{"compound": "Ca3VCAs2", "space_group": "P-6m2, No. 187", "system": "vanadium-site Sb (Sb_V), substituted fraction x = 1/4", "method": "GGA-PBE", "remark": "doubtful: it includes the strain energy of another functional's geometry", "substitution energy [eV]": -1.1}
{"compound": "trigonal tellurium", "system": "(0001) slab, d_slab = 6.0 Å", "measured": "bulk Te (hexagonal, P3121): band gap 0.34 eV", "method": "HSEsol", "calculated smallest direct gap [eV]": 1.222}
{"compound": "Ni3AuIn2", "space_group": "I4mm, No. 107", "system": "(100) slab, d_slab = 7.8 Å", "method": "GGA-PBE", "remark": "doubtful: it includes the strain energy of another functional's geometry", "surface energy [J/m²]": 1.0}
{"compound": "PdNiSi2", "space_group": "P2_1/m, No. 11", "method": "GGA-PBEsol", "remark": "without LO-TO splitting", "highest zone-center phonon [cm⁻¹]": 394}
{"compound": "NbWS3Te", "space_group": "P3m1, No. 156", "system": "neutral Te-site vacancy (V_Te), (0001) biaxial strain ε = +0.8% (indexed on the ordered crystal's axes), 24 atoms per cell", "method": "LDA", "remark": "doubtful", "density of states within about 0.4 eV of the Fermi level [states/eV per atom]": 0.453}
{"compound": "Hf2GeSiO8", "space_group": "I-4", "method": "HSE06@PBE", "calculated widest gap near the Fermi level [eV]": 6.376, "calculated gap between filled and empty levels [eV]": 6.376}
{"compound": "AuCuIn8", "space_group": "C222, No. 21", "system": "(010) slab, d_slab = 6.1 Å", "method": "PET-OMAD-S (machine-learned potential)", "surface energy [J/m²]": 0.5}
{"compound": "KCaCO3F", "space_group": "P-6m2, No. 187", "method": "HSEsol", "calculated widest gap near the Fermi level [eV]": 6.014, "calculated gap between filled and empty levels [eV]": 6.014}